compound; symmetry; functional; result
BaCr2(SeO3)4; P-1; r2SCAN+U; "Néel temperature 8.8 K; mean-field ordering temperature 16 K; Curie–Weiss temperature -0.18 K; bandwidth of the spin-wave dispersion 4.0 meV; maximum magnon velocity 0.49 km s⁻¹; slowest spin-wave velocity vsw 0.23 km s⁻¹"
In2ScSr; Pmma, #51; r²SCAN; "N_4d(EF) of Sr in states/(eV·Sr atom) 0.40; N_3d(EF) of Sc in states/(eV·Sc atom) 1.00; N_5s(EF) of In in states/(eV·In atom) 0.034; N_5p(EF) of In in states/(eV·In atom) 0.33"
BaBi2Sc2; I4/mmm, #139; r2SCAN+rVV10; "abs(CQ) for Sc 12.7 MHz; highest pure quadrupole resonance frequency of scandium 2.71 MHz; principal component of the electric field gradient at the bismuth site 18.9 ×10²¹ V/m²; (Vxx − Vyy)/Vzz at the Bi site 0.00; abs(CQ) for Bi 193 MHz; highest pure quadrupole resonance frequency of bismuth 32.1 MHz"
Ag4Al2La3; C2/m, #12; r²SCAN; Fermi-level density of states 0.82 per eV per atom
F8Mn3O; P-1, #2; r2SCAN+U; formation energy -2.56 eV per atom
C18H18CoN4O6; P-1; r2SCAN+rVV10; "opposite-spin valence band edge below the VBM 0.34 eV; spin splitting between the conduction band edges 0.15 eV"
NaPbAuS2; P2/c; HSE; "computed minimum direct band gap 2.42 eV; computed energy gap including spin-orbit interaction 1.19 eV; computed SOC-corrected minimum direct gap 2.18 eV"
Ga5Sr6; Immm, #71; r²SCAN; "mean Bader atomic volume of strontium 23.1 Å^3; mean Bader atomic volume of gallium 42.8 Å^3"
NiPt3Te8; C2/m, #12; HSE; computed band gap Eg 0.00 eV
CuNbS3; Pnma; r²SCAN; "abs(CQ) for Nb 29.0 MHz; highest pure quadrupole resonance frequency of niobium 4.78 MHz"
BaCu(SeO3)2; Pmn21; r2SCAN+U; "E_above_hull 6 meV atom⁻¹; mass per unit volume 4.77 g/cm³"
Ag9BaSr2; R-3m, #166; r²SCAN; "free-carrier plasma frequency 3.69 eV; √⟨v_F²⟩ 4.99 ×10⁵ m/s; product of electrical resistivity ρ and carrier mean free path λ 21.7 ×10⁻¹⁶ Ω m²; minimum plasma frequency 3.37 eV; maximum plasma frequency 4.27 eV; product of bulk resistivity and mean free path (ρ0λ) along the optimal axis 17.9 ×10⁻¹⁶ Ω m²"
C8H10N2O4; P-1, #2; r2SCAN + SOC; "VB spin splitting 0.00 meV; VB spin-splitting coefficient α 0.00 eV Å; conduction-band spin splitting 0.00 meV; conduction-band spin-splitting constant α 0.00 eV Å"
AgBi2O6Pt; R3, #146; r²SCAN; "reflectivity at 450 nm 26 %; reflectivity at 550 nm 24 %; reflectivity at 633 nm 24 %; reflectivity at 650 nm 24 %"
HgKLaSe3; Cmcm, #63; r2SCAN+rVV10; "mean net atomic charge of K from Bader analysis 0.83 e; mean net atomic charge of La from Bader analysis 1.85 e; mean net atomic charge of Hg from Bader analysis 0.20 e; mean net atomic charge of Se from Bader analysis -0.96 e"
Al2Mo; Cmcm, #63; r²SCAN; average interband ε₂ between 800 and 2500 nm 17
Ag2Al9Sr3; Immm, #71; r²SCAN; "σ_abs/V for a small spherical nanoparticle in water at λ = 400–700 nm 12 μm²/μm³; σ_abs/V for a small spherical nanoparticle in water at λ = 700–1350 nm 3.8 μm²/μm³"
SrFe4P12; Im-3; r²SCAN; "reflectivity at 450 nm 46 %; reflectivity at 550 nm 44 %; reflectivity at 633 nm 40 %; reflectivity at 650 nm 40 %"
Y2Ni2Pt; Immm; r²SCAN; "single-crystal elastic constant C11 185 GPa; single-crystal elastic constant C12 127 GPa; single-crystal elastic constant C13 80.1 GPa; single-crystal elastic constant C22 150 GPa; single-crystal elastic constant C23 100 GPa; single-crystal elastic constant C33 153 GPa"
O7Si2Tm2; P-1, #2; r²SCAN; "hole effective mass at 7° from the normal to the ac plane 7.3 m₀; hole effective mass mh* at 5° from [100] 26 m₀"
SrFeAlO4; I-4; r2SCAN + SOC; "magneto-crystalline anisotropy energy density K_MCA 0.055 MJ/m³; magnetic anisotropy energy (MAE) 0.036 meV per magnetic atom"
CuLaZn; C2/m, #12; r²SCAN; "mean net atomic charge of La from Bader analysis 1.30 e; mean net atomic charge of Cu from Bader analysis -0.77 e; mean net atomic charge of Zn from Bader analysis -0.53 e"
ClCsFe3Na2O14P4; C2/c, #15; r2SCAN+U; Curie–Weiss temperature -31 K
As2TiZr6; P-62m, #189; r²SCAN; "free-carrier plasma frequency 1.57 eV; √⟨v_F²⟩ 2.04 ×10⁵ m/s; product of electrical resistivity ρ and carrier mean free path λ 49.9 ×10⁻¹⁶ Ω m²; minimum plasma frequency 1.49 eV; maximum plasma frequency 1.72 eV; product of bulk resistivity and mean free path (ρ0λ) along the optimal axis 37.8 ×10⁻¹⁶ Ω m²"
CsCl2; I4/mmm; r2SCAN+rVV10; "mh* (ab plane) 11 m₀; hole effective mass along the c axis 0.51 m₀"
SbScZr2; Cmcm, #63; r²SCAN; formation energy -0.63 eV per atom
MgSe2; P6_3/mmc, #194; r2SCAN+rVV10; "conduction-band effective mass parallel to the ab plane 0.15 m₀; me*[001] 0.16 m₀"
Zr2GaC; R3m; r²SCAN; "unscreened free-electron (Drude) plasma energy 3.92 eV; lowest principal unscreened plasma frequency 1.81 eV; lowest volume plasmon energy Ep 16.44 eV; solar absorptance of an opaque sample 49 %; VLT (10 nm film) 33 %; hyperbolic bandwidth 0.08 eV"
CuGe2Mg2Pd; Ibam, #72; r²SCAN; "free-carrier plasma frequency 5.30 eV; √⟨v_F²⟩ 7.03 ×10⁵ m/s; product of electrical resistivity ρ and carrier mean free path λ 12.8 ×10⁻¹⁶ Ω m²; minimum plasma frequency 4.89 eV; maximum plasma frequency 5.59 eV; product of bulk resistivity and mean free path (ρ0λ) along the optimal axis 11.6 ×10⁻¹⁶ Ω m²"
AlGaMg4Ni2; P-6m2, #187; r²SCAN; "hyperbolic bandwidth 0.45 eV; average interband ε₂ between 800 and 2500 nm 22"
Br3Ca2EuSb; P4/mmm, #123; r2SCAN+rVV10; "E_above_hull 21 meV atom⁻¹; E_coh 3.94 eV per atom; mass per unit volume 4.25 g/cm³; E_form (SOC) -1.924 eV per atom"
Ba5P; P4/mmm; r²SCAN; Fermi-level density of states 0.48 per eV per atom